Calculated properties

Crystal & Symmetry & System & Method & Result \\
\hline
yttrium palladium silicide Y$_{2}$PdSi & No. 38 & - & rev-vdW-DF2 & density of states within about 0.2 eV of the Fermi level 0.543 states/eV per atom; mean Fermi velocity 3.147 10⁵ m/s \\
magnesium platinum aluminum germanide Mg$_{3}$PtAl$_{3}$Ge$_{2}$ & No. 189 & - & HSE06 & density of states within about 0.2 eV of the Fermi level 0.161 states/eV per atom; shear modulus (Hill average) 50.20 GPa; Young's modulus (Hill average) 126.5 GPa; elastic constant C11 156.2 GPa; elastic constant C12 46.51 GPa; elastic constant C13 59.32 GPa \\
A15 V3Ge & Pm-3n & -2.4% uniaxial strain along [110] & HISS & density of states within about 0.2 eV of the Fermi level 0.624 states/eV per atom; energy relative to the unstrained cell -0.124 meV/atom; uniaxial stress, positive in tension -0.759 GPa \\
Hf4W & I4/m & - & r2SCAN+rVV10 & density of states within about 0.2 eV of the Fermi level 1.156 states/eV per atom \\
La3Zn2Sn & P4/mmm & - & r2SCAN & density of states within about 0.2 eV of the Fermi level 0.856 states/eV per atom; Drude plasma energy (mean over directions) 3.542 eV; Drude plasma energy (in the basal plane) 3.731 eV; Drude plasma energy (along c) 3.129 eV; resistivity times mean free path, ρλ (mean over directions) 17.91 10⁻¹⁶ Ω m²; resistivity times mean free path, ρλ (in the basal plane) 16.41 10⁻¹⁶ Ω m² \\
Mg$_{2}$Zr$_{2}$Zn intermetallic & No. 139 & - & HSE06 & density of states within about 0.2 eV of the Fermi level 0.555 states/eV per atom \\
rock-salt LaO & Fm-3m & +1.5% biaxial strain in the (001) plane & PBEsol & density of states within about 0.2 eV of the Fermi level 0.512 states/eV per atom; mean Fermi velocity 6.904 10⁵ m/s; Drude plasma energy (mean over directions) 6.605 eV; Drude plasma energy (in the basal plane) 6.567 eV; Drude plasma energy (along c) 6.681 eV; resistivity times mean free path, ρλ (mean over directions) 8.664 10⁻¹⁶ Ω m² \\
WRu2Si & P4/mmm & - & WC & density of states within about 0.2 eV of the Fermi level 0.575 states/eV per atom; mean Fermi velocity 5.263 10⁵ m/s \\
Pd$_{4}$Ni intermetallic & No. 139 & - & LDA & density of states within about 0.2 eV of the Fermi level 1.807 states/eV per atom; spin polarisation near the Fermi level -34.00 %; largest spin moment on one atom 0.814 μB \\
hafnium indium nitride Hf$_{2}$InN & No. 160 & - & LDA (VWN) & density of states within about 0.2 eV of the Fermi level 0.374 states/eV per atom; mean Fermi velocity 4.671 10⁵ m/s \\
Sc$_{3}$Pt$_{2}$Mg intermetallic & No. 123 & - & vdW-DF-C09 & density of states within about 0.2 eV of the Fermi level 0.702 states/eV per atom \\
PtCo$_{2}$Al intermetallic & No. 119 & - & r2SCAN+SOC & density of states within about 0.2 eV of the Fermi level 0.725 states/eV per atom; largest spin moment on one atom 1.719 μB; largest orbital moment on one atom, in size 0.078 μB \\
iron nickel phosphide FeNiP & No. 189 & strained +3.6% in shear between [11$\bar{2}$0] and [0001] & r2SCAN+rVV10 & density of states within about 0.2 eV of the Fermi level 0.620 states/eV per atom; spin polarisation near the Fermi level -36.40 %; largest spin moment on one atom 2.323 μB; energy relative to the unstrained cell 4.039 meV/atom; shear stress 3.319 GPa \\
Al$_{3}$Ru$_{2}$ intermetallic & No. 164 & in the Al$_{3}$Ni$_{2}$ lattice & optB88-vdW & density of states within about 0.2 eV of the Fermi level 0.282 states/eV per atom \\
AlB$_{3}$As$_{4}$ & No. 160 & at 20 GPa & PBEsol & density of states within about 0.2 eV of the Fermi level 0.156 states/eV per atom \\
BaInSiF & P4/nmm & - & r2SCAN & density of states within about 0.2 eV of the Fermi level 0.121 states/eV per atom \\